First-principles data

According to LDA on rescaled PBEsol geometries, the (734) surface of W in Im-3m (unreconstructed, vicinal to (211)) (remark: not checked against measurements) has a work function of 4.6 eV. Experimentally, W (Im-3m) has a work function of 4.6 eV (approximate mid-value of reported values).